First-principles data

DFT-r2SCAN run on RbCuO₂ (Cmcm, #63) finished: r2SCAN electronic dielectric constant = 3.59
DFT-r2SCAN run on Cd₂SeS (I4̄2d, #122) finished: r2SCAN electronic dielectric constant = 5.99
DFT-r2SCAN run on AlO(OH) (Pmn21) finished: r2SCAN electronic dielectric constant = 3.01
DFT-r2SCAN run on LiAgO (I4/mmm, #139) finished: r2SCAN electronic dielectric constant = 5.13
DFT-r2SCAN run on CaYO(BO3) (Pnma) finished: r2SCAN electronic dielectric constant = 3.14
DFT-r2SCAN run on MgCdZn₂Te₄ (I4̄2m, #121) finished: r2SCAN electronic dielectric constant = 6.92
DFT-r2SCAN run on BaLa2PtO5 (P4/mbm) finished: r2SCAN electronic dielectric constant = 5.27
DFT-r2SCAN run on La2CrO6 (C2/c) finished: r2SCAN electronic dielectric constant = 4.56
DFT-r2SCAN run on HgGa₄Sb₄Te (R3m, #160) finished: r2SCAN electronic dielectric constant = 15.82
DFT-r2SCAN run on Y3Cu3Sb4 (I-43d) finished: r2SCAN electronic dielectric constant = 22.57
DFT-r2SCAN run on Ba2Sr2CaTi5O15 (Pm) finished: r2SCAN electronic dielectric constant = 5.39
DFT-r2SCAN run on AgHg2GaS4 (Pmn21) finished: r2SCAN electronic dielectric constant = 7.59